Calculated properties

Task: estimate the PBEsol (partly with r²SCAN force constants) + T-matrix and Boltzmann transport result for the point defect Hf_C in 3C-silicon carbide (F-43m) (1E20 defects/cm3 of charge +2, Hf shifted off its lattice site (interstitial-like, adjacent vacancy), phonon scattering by carriers not included) (remark: the same calculation in r2SCAN missed its lab check on dopants that give free carriers; may not be converged in the phonon mesh; from a small supercell, whose images affect the defect strongly).
Answer: κL (300 K, defect mass perturbation only) 157 W/m-K